Calculated properties

| Compound | Method | Remark | Standard deviation of the ε(+2/0) transition level across defect sites [eV] | σ of ε(+2/0) over sites, after any downhill hop at each charge [eV] | σ_sites of the +2/0 transition level, both charges at a single site [eV] |
|---|---|---|---|---|---|
| oxygen vacancy in amorphous InGaZnO4 | HISS | a learned potential made the glass; not checked against measurements; some of its traps are shallow in r2SCAN, and may ionise in a larger cell | 0.34 | 0.36 | 0.36 |